Computed values

ZrTiN₂ (space group P4/mmm) by r²SCAN → transition temperature T_c calculated with μ* set to 0.10 20 K, transition temperature T_c calculated with μ* set to 0.16 14 K
α-Pt₂Si by PBEsol with spin–orbit coupling → transition temperature T_c calculated with μ* set to 0.10 0.00 K, transition temperature T_c calculated with μ* set to 0.16 0.00 K
NbSe₃ (space group P2₁/m) by GGA-PBEsol → transition temperature T_c calculated with μ* set to 0.10 1.1 K, transition temperature T_c calculated with μ* set to 0.16 0.28 K
ThGeSe (space group I4/mmm) by PBEsol with spin–orbit coupling → transition temperature T_c calculated with μ* set to 0.10 1.0 K, transition temperature T_c calculated with μ* set to 0.16 0.26 K
SrAg₂ (space group Imma) by r²SCAN → transition temperature T_c calculated with μ* set to 0.10 0.00 K, transition temperature T_c calculated with μ* set to 0.16 0.00 K
ZrGe₂ (space group Cmcm) by r²SCAN → transition temperature T_c calculated with μ* set to 0.10 0.11 K, transition temperature T_c calculated with μ* set to 0.16 0.00 K
Y₄Rh₉Ge₅ (space group R3̄m) by r²SCAN → transition temperature T_c calculated with μ* set to 0.10 1.5 K, transition temperature T_c calculated with μ* set to 0.16 0.44 K
LaRuRhGa₂ (space group I4̄m2) by r²SCAN → transition temperature T_c calculated with μ* set to 0.10 0.15 K, transition temperature T_c calculated with μ* set to 0.16 0.00 K
CaBi₂ (space group Cmcm) by PBEsol with spin–orbit coupling → transition temperature T_c calculated with μ* set to 0.10 1.2 K, transition temperature T_c calculated with μ* set to 0.16 0.44 K
Ni2HfGa (space group Fm-3m) by r²SCAN → transition temperature T_c calculated with μ* set to 0.10 5.9 K, transition temperature T_c calculated with μ* set to 0.16 3.8 K
L12 Mg₃In (space group Pm3̄m) by r²SCAN → transition temperature T_c calculated with μ* set to 0.10 0.36 K, transition temperature T_c calculated with μ* set to 0.16 0.00 K
G-phase Nb₆Ni₁₆Ge₇ by r²SCAN → transition temperature T_c calculated with μ* set to 0.10 0.26 K, transition temperature T_c calculated with μ* set to 0.16 0.00 K
Zr3CuO (space group Cmcm) by r²SCAN → transition temperature T_c calculated with μ* set to 0.10 5.8 K, transition temperature T_c calculated with μ* set to 0.16 3.2 K
Sr₂IrPt₃Al₄ (space group P4̄m2) by r²SCAN → transition temperature T_c calculated with μ* set to 0.10 0.15 K, transition temperature T_c calculated with μ* set to 0.16 0.00 K
B19 WIr by r²SCAN → transition temperature T_c calculated with μ* set to 0.10 2.3 K, transition temperature T_c calculated with μ* set to 0.16 0.70 K
V₂P (space group Pnma) by r²SCAN → transition temperature T_c calculated with μ* set to 0.10 5.3 K, transition temperature T_c calculated with μ* set to 0.16 2.1 K
TiIrPtZn (space group I4̄m2) by r²SCAN → transition temperature T_c calculated with μ* set to 0.10 0.00 K, transition temperature T_c calculated with μ* set to 0.16 0.00 K
Sc6InS4 (space group Cmcm) by r²SCAN → transition temperature T_c calculated with μ* set to 0.10 0.51 K, transition temperature T_c calculated with μ* set to 0.16 0.00 K
PtSbSe (space group P2₁3) by r²SCAN → transition temperature T_c calculated with μ* set to 0.10 1.5 K, transition temperature T_c calculated with μ* set to 0.16 0.44 K
YPd₂Si (space group Pnma) by r²SCAN → transition temperature T_c calculated with μ* set to 0.10 0.18 K, transition temperature T_c calculated with μ* set to 0.16 0.00 K
CoGa₂Al₆ (space group P6̄2m) by r²SCAN → transition temperature T_c calculated with μ* set to 0.10 4.3 K, transition temperature T_c calculated with μ* set to 0.16 2.4 K
cubic ZrPt₃ by r²SCAN → transition temperature T_c calculated with μ* set to 0.10 0.00 K, transition temperature T_c calculated with μ* set to 0.16 0.00 K
ZrTaC₂ (space group R3̄m) by PBEsol with spin–orbit coupling → transition temperature T_c calculated with μ* set to 0.10 4.5 K, transition temperature T_c calculated with μ* set to 0.16 1.4 K
CaPd2As2 (space group I4/mmm) by r²SCAN → transition temperature T_c calculated with μ* set to 0.10 1.8 K, transition temperature T_c calculated with μ* set to 0.16 0.73 K
VNi₂Zn (space group P4/mmm) by r²SCAN → transition temperature T_c calculated with μ* set to 0.10 0.00 K, transition temperature T_c calculated with μ* set to 0.16 0.00 K
NbNi₆Al (space group P4/mmm) by r²SCAN → transition temperature T_c calculated with μ* set to 0.10 0.00 K, transition temperature T_c calculated with μ* set to 0.16 0.00 K
La₂Zn₇In (space group P4̄m2) by r²SCAN → transition temperature T_c calculated with μ* set to 0.10 3.4 K, transition temperature T_c calculated with μ* set to 0.16 1.7 K
Zr2CN (space group R-3m) by r²SCAN → transition temperature T_c calculated with μ* set to 0.10 4.3 K, transition temperature T_c calculated with μ* set to 0.16 1.2 K
rocksalt LaTe (space group Fm3̄m) by r²SCAN → transition temperature T_c calculated with μ* set to 0.10 0.94 K, transition temperature T_c calculated with μ* set to 0.16 0.25 K
Nb₃SiC (space group Cmcm) by r²SCAN → transition temperature T_c calculated with μ* set to 0.10 2.2 K, transition temperature T_c calculated with μ* set to 0.16 0.54 K
Ta₂V₃Si (space group P6₃/mmc) by PBEsol with spin–orbit coupling → transition temperature T_c calculated with μ* set to 0.10 9.8 K, transition temperature T_c calculated with μ* set to 0.16 5.6 K
Zr2N (space group I41/amd) by r²SCAN → transition temperature T_c calculated with μ* set to 0.10 2.2 K, transition temperature T_c calculated with μ* set to 0.16 0.59 K